Crystal; Space group; Case; Method; Result
Nb4GaC2; P63/mmc; spin-orbit: if heavy; phonons alone in r2SCAN, at 300 K; "r2SCAN electron-phonon resistivity at 300 K, SOC-corrected where applicable 20.89 μΩ cm; conduction-electron mean free path at 300 K calculated with r2SCAN plus any correction for spin-orbit interaction 11.6 nm"
Sr2CuGa7; P4mm; spin-orbit: if heavy; phonons alone in r2SCAN, at 300 K; "r2SCAN electron-phonon resistivity at 300 K, SOC-corrected where applicable 20.55 μΩ cm; electron MFP at 300 K 8.01 nm"
Ca2Tl2N; P-3m1; spin-orbit: if heavy; the Boltzmann equation for a metal (on r2SCAN's electron-phonon coupling, with PBEsol's spin-orbit correction); "r2SCAN electron-phonon resistivity at 300 K, SOC-corrected where applicable 108.78 μΩ cm; phonon-limited resistivity at 300 K along the most conductive direction (r2SCAN, with any spin-orbit correction) 72.57 μΩ cm; maximum-to-minimum directional resistivity ratio from r2SCAN with any spin-orbit coupling correction 626.66; conduction-electron mean free path at 300 K calculated with r2SCAN plus any correction for spin-orbit interaction 5.3 nm; Drude relaxation time at 300 K (r2SCAN, with any spin-orbit correction) 8.2 fs; electrical resistivity of a square nanowire 8 nm wide at 300 K (r2SCAN, with any SOC correction) 95.0 μΩ cm"
YbSn3; Pm-3m; -; the Boltzmann equation for a metal (on r2SCAN's electron-phonon coupling, with PBEsol's spin-orbit correction); "r2SCAN electron-phonon resistivity at 300 K, SOC-corrected where applicable 17.97 μΩ cm; maximum-to-minimum directional resistivity ratio from r2SCAN with any spin-orbit coupling correction 1.00; phonon-limited resistivity at 300 K along the most conductive direction (r2SCAN, with any spin-orbit correction) 17.97 μΩ cm"
ordered Hf0.25Zr0.75N; R-3m; spin-orbit: if heavy; the Boltzmann equation for a metal (on r2SCAN's electron-phonon coupling, with PBEsol's spin-orbit correction); "r2SCAN electron-phonon resistivity at 300 K, SOC-corrected where applicable 17.46 μΩ cm; intrinsic (phonon-limited) resistivity along the easy transport direction at 300 K 16.77 μΩ cm; electrical resistivity anisotropy ratio (max/min) 1.14; conduction-electron mean free path at 300 K calculated with r2SCAN plus any correction for spin-orbit interaction 4.6 nm; Drude relaxation time at 300 K (r2SCAN, with any spin-orbit correction) 4.4 fs; electrical resistivity of a square nanowire 8 nm wide at 300 K (r2SCAN, with any SOC correction) 25.6 μΩ cm"
Ti3CAs; Cmcm; spin-orbit: if heavy; phonons alone in r2SCAN, at 300 K; "r2SCAN electron-phonon resistivity at 300 K, SOC-corrected where applicable 33.85 μΩ cm; conduction-electron mean free path at 300 K calculated with r2SCAN plus any correction for spin-orbit interaction 5.7 nm"
BaInSn; P3m1; spin-orbit: if heavy; the Boltzmann equation for a metal (on r2SCAN's electron-phonon coupling, with PBEsol's spin-orbit correction); "r2SCAN electron-phonon resistivity at 300 K, SOC-corrected where applicable 96.57 μΩ cm; phonon-limited resistivity at 300 K along the most conductive direction (r2SCAN, with any spin-orbit correction) 91.17 μΩ cm; maximum-to-minimum directional resistivity ratio from r2SCAN with any spin-orbit coupling correction 1.20; conduction-electron mean free path at 300 K calculated with r2SCAN plus any correction for spin-orbit interaction 3.2 nm; Drude relaxation time at 300 K (r2SCAN, with any spin-orbit correction) 5.1 fs; electrical resistivity of a square nanowire 8 nm wide at 300 K (r2SCAN, with any SOC correction) 125.6 μΩ cm"
ZrW7; P4/mmm; spin-orbit: if heavy; the Boltzmann equation for a metal (on r2SCAN's electron-phonon coupling, with PBEsol's spin-orbit correction); "r2SCAN electron-phonon resistivity at 300 K, SOC-corrected where applicable 7.49 μΩ cm; intrinsic (phonon-limited) resistivity along the easy transport direction at 300 K 7.42 μΩ cm; electrical resistivity anisotropy ratio (max/min) 1.03; conduction-electron mean free path at 300 K calculated with r2SCAN plus any correction for spin-orbit interaction 18.2 nm; Drude relaxation time at 300 K (r2SCAN, with any spin-orbit correction) 19.6 fs; electrical resistivity of a square nanowire 8 nm wide at 300 K (r2SCAN, with any SOC correction) 22.1 μΩ cm"
Sr3MgZn3; Imm2; spin-orbit: if heavy; phonons alone in r2SCAN, at 300 K; "r2SCAN electron-phonon resistivity at 300 K, SOC-corrected where applicable 48.04 μΩ cm; conduction-electron mean free path at 300 K calculated with r2SCAN plus any correction for spin-orbit interaction 3.8 nm"
Ho3RuC4; C2/m; spin-orbit: if heavy; phonons alone in r2SCAN, at 300 K; "r2SCAN electron-phonon resistivity at 300 K, SOC-corrected where applicable 65.75 μΩ cm; conduction-electron mean free path at 300 K calculated with r2SCAN plus any correction for spin-orbit interaction 4.1 nm"
YHf2N3; P63/mmc; spin-orbit: if heavy; the Boltzmann equation for a metal (on r2SCAN's electron-phonon coupling, with PBEsol's spin-orbit correction); "r2SCAN electron-phonon resistivity at 300 K, SOC-corrected where applicable 24.14 μΩ cm; phonon-limited resistivity at 300 K along the most conductive direction (r2SCAN, with any spin-orbit correction) 17.90 μΩ cm; maximum-to-minimum directional resistivity ratio from r2SCAN with any spin-orbit coupling correction 1.63; conduction-electron mean free path at 300 K calculated with r2SCAN plus any correction for spin-orbit interaction 7.4 nm; Drude relaxation time at 300 K (r2SCAN, with any spin-orbit correction) 9.0 fs; electrical resistivity of a square nanowire 8 nm wide at 300 K (r2SCAN, with any SOC correction) 28.3 μΩ cm"